First-principles data

crystal  symmetry  system  method  remark  result
HfPdTe4  P-3m1  -  OFR2  doubtful  DOS within ~0.4 eV of E_F 0.373 states/eV per atom
AlGa2LaMg  I-4m2  neutral Al_Mg, cell size N_atoms = 25  DFT-r2SCAN  -  DOS within ~0.4 eV of E_F 0.418 states/eV per atom
Cu2P2Pr  P4/nmm  -  DFT-r2SCAN  -  DOS within ~0.4 eV of E_F 0.499 states/eV per atom; degree of spin polarisation around E_F 61.01 %; maximum site-projected spin moment 2.043 Bohr magnetons
CoNi4Si10  C2/m  Ge substituting for Si (site 1 of 5), 1 in 30  r²SCAN+SOC  -  DOS within ~0.4 eV of E_F 0.205 states/eV per atom
Ir2Rh7  P-31m  Pt_Ir, 1 of 6 replaced  vdW-DF3-opt2  -  DOS within ~0.4 eV of E_F 1.312 states/eV per atom
PdSn5  Fmmm  Bi_Sn (site 1 of 3), 1 of 20 replaced  DFT-HSE06  -  DOS within ~0.4 eV of E_F 0.383 states/eV per atom
Al3CoTa2  P63/mmc  neutral V_Co, cell size N_atoms = 36  DFT-PBEsol  -  DOS within ~0.4 eV of E_F 0.706 states/eV per atom
rock salt NTi  Fm-3m  Pt_Ti, 1 of 27 replaced  DFT-HSE06  -  DOS within ~0.4 eV of E_F 0.282 states/eV per atom
ordered WSnS3.5Se0.5  Cm  -  DFT-r2SCAN  -  DOS within ~0.4 eV of E_F 0.310 states/eV per atom
Cu4Pt3Sn  P-1  -  DFT-HSE06  -  DOS within ~0.4 eV of E_F 0.236 states/eV per atom
BCo4La  P6/mmm  -  DFT-r2SCAN  -  DOS within ~0.4 eV of E_F 0.864 states/eV per atom; degree of spin polarisation around E_F -62.55 %; maximum site-projected spin moment 1.863 Bohr magnetons
S2SnTe2W  Cm  -  DFT-HSE06  -  DOS within ~0.4 eV of E_F 0.271 states/eV per atom